Zr2V2SiGe (I4mm) was studied in PET-OMat-S (machine-learned potential), where its VRH shear modulus G equals 73.52 GPa, its Hill-averaged Young's modulus equals 189.2 GPa, its elastic stiffness coefficient c11 equals 194.3 GPa, its elastic stiffness coefficient c12 equals 152.5 GPa, its elastic stiffness coefficient c13 equals 87.90 GPa and its elastic stiffness coefficient c33 equals 288.6 GPa.
Within DFT-r2SCAN, V8Ga4BC3 (R3m) is found to have a density of states within about 0.4 eV of the Fermi energy of 0.510 states/eV per atom.